Calculated properties

Task: estimate the r2SCAN+rVV10 result for RhTiAs in Pnma.
Answer: magnetic moment per atom 0.00 μB per atom

Q: What does r²SCAN give for rutile ZnF2?
A: The magnetic moment per atom is 0.00 μB per atom.

Q: What does r²SCAN give for AlNi2Mg2 in I4/mmm?
A: The magnetic moment per atom is 0.00 μB per atom.

Task: estimate the r2SCAN+rVV10 result for Tl2SnCl4F2 in C2/m.
Answer: magnetic moment per atom 0.00 μB per atom

Task: estimate the GGA-PBE result for AlMn in P4/nmm.
Answer: magnetic moment per atom 0.00 μB per atom

Q: What does r2SCAN+rVV10 give for hexagonal BaBr2 in P-62m?
A: The magnetic moment per atom is 0.00 μB per atom.

Q: What does r²SCAN give for HgAg in P-3m1?
A: The magnetic moment per atom is 0.00 μB per atom.

Task: estimate the r2SCAN+rVV10 result for AcSBr in Pbca.
Answer: magnetic moment per atom 0.00 μB per atom

Task: estimate the r2SCAN+rVV10 result for LaTaO2F4 in P63/m.
Answer: magnetic moment per atom 0.00 μB per atom

Q: What does r2SCAN+rVV10 give for calcium ferrite-type TiScNaO4?
A: The magnetic moment per atom is 0.00 μB per atom.

Q: What does BEEF-vdW give for Ga2Pd6P in P-62m?
A: The magnetic moment per atom is 0.00 μB per atom.

Task: estimate the r2SCAN+rVV10 result for alpha-GeTe in R3m.
Answer: magnetic moment per atom 0.00 μB per atom

Task: estimate the HSE06+D3 result for ReLiO2F4 in P-421m.
Answer: magnetic moment per atom 0.00 μB per atom

Q: What does r2SCAN+U give for Ba2CuMoO6 in I4/mmm?
A: The magnetic moment per atom is 0.00 μB per atom.

Task: estimate the HSE06+D3 result for Bi3O2Cl5 in P-1.
Answer: magnetic moment per atom 0.00 μB per atom

Q: What does r2SCAN+rVV10 give for FeOBr in Pmmn?
A: The magnetic moment per atom is 0.00 μB per atom.

Task: estimate the r2SCAN+rVV10 result for CdSb2O6 in P-31c.
Answer: magnetic moment per atom 0.00 μB per atom

Q: What does r²SCAN give for SnZnIr in F-43m?
A: The magnetic moment per atom is 0.00 μB per atom.

Q: What does GGA-PBE give for AlZr3C2 MAX phase?
A: The magnetic moment per atom is 0.00 μB per atom.

Task: estimate the r2SCAN+rVV10 result for CdBiLiCl6 in P312.
Answer: magnetic moment per atom 0.00 μB per atom

Task: estimate the r2SCAN+rVV10 result for Al2Tl2Sr in I4/mmm.
Answer: magnetic moment per atom 0.00 μB per atom

Q: What does r2SCAN+rVV10 give for TaSb in P-6m2?
A: The magnetic moment per atom is 0.00 μB per atom.

Task: estimate the GGA-PBEsol result for HoRhIrSi2 in P4/nmm (remark: 4f moments left out).
Answer: magnetic moment per atom 0.00 μB per atom

Q: What does r²SCAN give for IrNaSe2 in R-3m?
A: The magnetic moment per atom is 0.00 μB per atom.